Calculated properties

MgAg2TiS4 (space group I-4), (100) surface, 14.1 Å film / PET-OMAD-S (machine-learned potential) / surface energy σ: 0.48 J/m2
BeCdO2 (110) surface (space group I-42d), 4.9 Å thick / optB86b-vdW (remark: doubtful: it includes the strain energy of another functional's geometry) / surface energy σ: 1.17 J/m2
Ti3Se4 (010) surface (space group C2/m), 6.9 Å thick / HSE06 (remark: doubtful: it includes the strain energy of another functional's geometry) / surface energy σ: 0.74 J/m2
V3Ru4Ni (100) surface (space group I4/mmm), 8.4 Å thick / BEEF-vdW (remark: doubtful: it includes the strain energy of another functional's geometry) / surface energy σ: 2.54 J/m2
Ba2Cd (110) surface (space group I4/mmm), 8.9 Å thick / PBEsol / surface energy σ: 0.42 J/m2
V3Mo3Sb2 (space group R32), (10-10) surface, 10.1 Å film / r2SCAN / surface energy σ: 2.13 J/m2
MgSc5Pt4 (space group P4/mmm), (110) surface, 9.4 Å film / r2SCAN+SOC (remark: doubtful: it includes the strain energy of another functional's geometry) / surface energy σ: 1.23 J/m2
Mg8Au3Sn2 (010) surface (space group Cmmm), 13.7 Å thick / PET-MAD-S 1.6 (machine-learned potential) / surface energy σ: 0.79 J/m2
SrCuGe (11-20) surface (space group P-6m2), 12.5 Å thick / r2SCAN / surface energy σ: 0.99 J/m2
YSc4 (110) surface (space group I4/mmm), 9.3 Å thick / LDA (remark: doubtful: it includes the strain energy of another functional's geometry) / surface energy σ: 1.15 J/m2
CsCu5Se3 (space group Pmma), (100) surface, 14.9 Å film / vdW-DF2 (remark: doubtful: it includes the strain energy of another functional's geometry) / surface energy σ: 0.37 J/m2
LaZnSi (11-20) surface (space group P6_3/mmc), 4.2 Å thick / r2SCAN+rVV10 / surface energy σ: 1.44 J/m2